Compound & Functional & Result \\
\hline
orthorhombic Ru$_2$Si(010) deposited on fcc Cu(110), fit 2 & r2SCAN+rVV10 & separation work 3.38 J/m²; minimum atom–atom distance between film and substrate 2.35 angstrom; contact potential difference Φ(film) − Φ(substrate) 0.386 eV \\
interface of Si$_{0.875}$Sn$_{0.125}$ with Si$_{0.375}$Ge$_{0.625}$, pseudomorphic on Si$_{0.875}$Sn$_{0.125}$(001) & HSE06+SOC & conduction band offset ΔE$_c$ (positive if lower in the first layer) 0.279 eV; valence band offset ΔE$_v$ (positive if lower in the second layer) -0.172 eV; theoretical bandgap of the first layer 0.829 eV; theoretical bandgap of the second layer 0.936 eV \\